DFT results

compound & case & theory & remark & quadrupole coupling C_Q of ⁷¹Ga [MHz] \\
\hline
amorphous InGaZnO$_4$ with a low mass density of 5.53 g cm⁻³ & Ga atom (bonded to 4 O; 4.00 Å from the defect) at an O vacancy holding two H (charge 0; as two H on metals; the missing O was bonded to 2 In and 1 Zn; nearest metals In at 2.0 Å, Zn at 2.1 Å, In at 2.1 Å, Zn at 3.6 Å and Zn at 3.6 Å) & HSE06 on r²SCAN geometries & such values missed their lab check; a learned potential made the glass & 11.7 \\